ZnCdGe2P4 (I-4) by SevenNet-0 (machine-learned potential) => V/N 21.8 Å³/atom
MoSeTe (P3m1), neutral vacant selenium site (Va(Se)) (site 1 of 4), supercell of 36 atoms by r2SCANh (remark: doubtful) => net μ_spin per cell 0.500 Bohr magnetons, maximum atom-resolved spin moment 0.170 Bohr magnetons
hafnium zirconium nitride HfZrN2 (Pmmn) by PET-OMAD-S (machine-learned potential) (remark: without LO-TO splitting) => highest Γ-point phonon frequency 639 1/cm
Nb(1 1 0) (Im-3m), slab thickness = 4.7 Å by DFT (PBE) => surface energy σ 2.11 J m-2 [experiment: Nb (Im-3m): mean surface energy = 2.1 J/m² (high temperature, printed temperature unit doubtful)]
InGa4P3As2(0 1 0) (Cm), slab thickness = 4.0 Å by HSE06@PBE => valence band maximum below the vacuum level 5.78 eV
rhombohedral Sb2Se3, 2D form, thickness 1 layer by PBE+D3(BJ) => energy of cleavage 0.42 J m-2
W2Se3Te (P3m1), phosphorus on the tellurium site (P(Te)), on 1 of 4 sublattice sites by PBE+D3(BJ) (remark: doubtful: the moment doesn't fit the electron count, so bands are partly filled on this k-mesh) => theoretical largest spacing between adjacent energy levels near the Fermi level 0.630 eV, theoretical E_LUMO − E_HOMO 0.000 eV
macedonite (PbTiO3) by hybrid DFT (HSE06) => theoretical largest spacing between adjacent energy levels near the Fermi level 2.908 eV, theoretical E_LUMO − E_HOMO 2.908 eV
B1 PbTe(0 0 1), slab thickness = 13.1 Å by DFT (LDA) (remark: doubtful: it includes the strain energy of another functional's geometry) => surface energy σ 0.27 J m-2
CoAu (P4/mmm) by LAK => electronic DOS in a window of about ±0.4 eV centered on the Fermi energy 0.517 states/eV per atom, spin polarization P close to the Fermi level -54.21 %, maximum atom-resolved spin moment 2.118 Bohr magnetons
Hf2TiCN2 (I4/mmm), neutral C vacancy, 30-atom cell, from the pure elements by DFT (r2SCAN) => ΔE_f 1.84 eV
Sn2Pt2S3Se5 (Pm) by HSE06@PBE => theoretical lowest direct bandgap 1.470 eV
cobalt nickel arsenide CoNiAs2 (Pnnm), (0 0 1) surface, slab thickness = 5.4 Å by DFT (PBE) => mean distance to the closest neighbouring atom 2.313 Å, geometric slab thickness excluding atomic radii 3.648 Å, minimum interatomic distance 2.270 Å
In2TeSe (Cm), 2D form, 2-layer stack by PBE+D3(BJ) (remark: doubtful) => valence band maximum below the vacuum level 5.19 eV
Ga2AlAs2Sb(1 0 0) (Pmn2_1), slab thickness = 8.2 Å by DFT (PBEsol) => electron affinity 4.13 eV
NbW4 (R-3m) by MACE-MPA-0 (machine-learned potential) => formation enthalpy -0.05 eV per atom
Hg3SeTe2 (I-4m2), arsenic on the selenium site (As(Se)), on 1 of 5 sublattice sites by PBE0 => maximum atom-resolved spin moment 0.174 Bohr magnetons
barium nickel sulfide BaNiS2 (P4/nmm), (1 0 0) surface, slab thickness = 6.5 Å by DFT (PBEsol) (remark: doubtful) => electronic DOS in a window of about ±0.2 eV centered on the Fermi energy 0.716 states/eV per atom
face-centered cubic Co, carbon on a lattice site (C(Co)), on 1 of 27 sublattice sites by DFT (PBE) => lattice constant a 3.521 Å, ⟨d_NN⟩ (dopant site, 12-fold coordination) 2.563 Å, change in average atomic volume 0.481 %
HfO2 (P42/nmc) by HSE06@PBE => theoretical energy band gap 6.47 eV [experiment: HfO2 (amorphous): band gap = 5.7 eV (electron energy loss spectroscopy)]
alpha-ScHO2, neutral vacant hydrogen site (Va(H)), supercell of 32 atoms by DFT (PBE) => average outward breathing displacement of the defect's nearest neighbours 0.074 Å, largest host-atom relaxation distance 0.092 Å
silver iodide AgI (I-4m2), sulfur on the iodine site (S(I)), biaxial ε_∥ = +3% on (001), doping level 1/16 by revPBE (remark: doubtful) => net μ_spin per cell 0.001 Bohr magnetons, maximum atom-resolved spin moment 0.000 Bohr magnetons
Ru3IrNi2Al6 intermetallic (P4mm) by DFT (PBEsol) => electronic DOS in a window of about ±0.4 eV centered on the Fermi energy 0.377 states/eV per atom
Mo2SSe3 (P3m1), Sc substituting for Mo (next to 6 Se), 1 in 8 by DFT (LDA) (remark: doubtful) => net μ_spin per cell 0.001 Bohr magnetons, maximum atom-resolved spin moment 0.000 Bohr magnetons
zinc titanium oxide ZnTiO3 (Pna2_1) by DFT (r2SCAN) => lowest ω_opt(Γ) (< 0 if imaginary) 90.38 1/cm
beta-Sn (I41/amd), (101) surface, 11.3 Å film by DFT (PBE) => vacuum work function 3.97 eV [experiment: Sn (I41/amd): work function = 4.28 eV (photoelectric)]
ruthenium niobium oxide RuNbO4 (Cmmm), (1 0 0) surface, slab thickness = 9.7 Å by optB88-vdW => vacuum work function 5.00 eV
HfWNi4 intermetallic, (100)-oriented film, ~8 Å thick ({001} of the parent tetragonal lattice), outermost Ni replaced by Co by DFT (PBEsol) => vacuum work function 4.55 eV
Ba4Sr intermetallic (I4/m), (1 0 0) surface, slab thickness = 10.8 Å by DFT (PBEsol) => mean distance to the closest neighbouring atom 4.140 Å, geometric slab thickness excluding atomic radii 9.658 Å, minimum interatomic distance 4.065 Å
magnesium zinc selenide MgZnSe2 (P3m1), (11-20) surface, slab thickness = 4.1 Å by DFT (PBE) => theoretical lowest direct bandgap 2.890 eV
GaAlPAs (Pmm2), In substituting for Al, 1 in 8 by DFT (LDA) => theoretical largest spacing between adjacent energy levels near the Fermi level 1.191 eV, theoretical E_LUMO − E_HOMO 1.191 eV
ferroelectric LiNbO3 (R3c), (11-20) surface, 7.6 Å film by DFT (PBEsol) (remark: doubtful: it includes the strain energy of another functional's geometry) => surface energy σ 1.32 J m-2